sapphire (Al<sub>2</sub>O<sub>3</sub>), lanthanum–yttrium complex (La<sub>Al</sub>–Y<sub>Al</sub>), charge -1, spin 1/2, about C1 symmetry, nucleus: Al with 6 O at 1.80 to 1.99 Å, 4.72 Å from the atom with the most spin
functional: DD-PBE0 on HSE06 geometries
²⁷Al nuclear quadrupole coupling constant (NQCC): -5.98 MHz
Voronoi atomic spin population ρ: 0.009 electrons

MgO [Fm-3m], B on Mg's site next to Li on Mg's site, charge +1, spin 1/2, about Cs symmetry, nucleus: Mg with 6 O at 2.04 to 2.14 Å, 2.14 Å from the atom with the most spin, mean of 2 alike
functional: DFT-HSE06
remark: HSE06, which gave the structure, may spread the hole too far; the isotropic part lacks core polarization
magnesium-25 hyperfine interaction along the principal axis of weakest coupling: 1.75 MHz
²⁵Mg HFC principal component A<sub>ii</sub> (middle in magnitude): 2.41 MHz
largest-magnitude ²⁵Mg A-tensor eigenvalue: 2.45 MHz

C [No. 227], magnesium–hydrogen complex (Mg<sub>C</sub>–H<sub>i</sub>), charge 0, spin 1/2, about Cs symmetry, nucleus: C with 3 C at 1.46 to 1.53 Å and 1 Mg at 1.80 Å, with the most spin, mean of 2 alike
functional: r²SCAN on HSE06 geometries
remark: in a test radical the isotropic part was over 25% off the all-electron value
isotropic ¹³C hyperfine coupling constant: 51.1 MHz
axial component b of the carbon-13 hyperfine tensor (A∥ = a + 2b): 38.0 MHz

Sc adatom on a free-standing 1T-HfSe<sub>2</sub> monolayer with a nearest-neighbour Se divacancy across the layer, one vacancy in the top and one in the bottom face
functional: r²SCAN+rVV10
remark: this method missed its lab check; may not be converged; the empty opening is metastable
transition-state energy for penetration relative to the free atom: -2.78 eV
E<sub>TS</sub> for penetration vs. bulk Sc: 1.41 eV
energy at the through-sheet saddle point with respect to an adatom on the defect-free sheet: 1.16 eV